First-principles data

formula & case & functional & remark & result \\
\hline
perovskite BaZrO3 with 1 La for Ba and 1 Na for Ba in 8 formula units & lowest arrangement found, stress-free, space group P-4m2, pseudocubic axes a ≤ b ≤ c & PBEsol on r²SCAN+rVV10 geometries & not checked against measurements & mean Born effective charge of Ba along a 2.65 e; mean Born effective charge of Ba along b 2.65 e; mean Born effective charge of Ba along c 2.82 e; mean Born effective charge of Na along a 1.22 e; mean Born effective charge of Na along b 1.22 e; mean Born effective charge of Na along c 1.30 e \\
BaTiO₃ (perovskite, 8 f.u. cell, 4 Sr in place of Ba, 4 Hf in place of Ti) & one SQS supercell relaxed to zero stress, P1 symmetry, pseudocubic a ≤ b ≤ c & PBEsol on r²SCAN+rVV10 geometries & not checked against measurements & mean Born effective charge of Ba along a 2.73 e; mean Born effective charge of Ba along b 2.79 e; mean Born effective charge of Ba along c 2.74 e; mean Born effective charge of Sr along a 2.56 e; mean Born effective charge of Sr along b 2.56 e; mean Born effective charge of Sr along c 2.62 e \\